DFT results

Li₃Cr₂O₅ [#1] by r2SCAN+U → ρ 3.98 g/cm³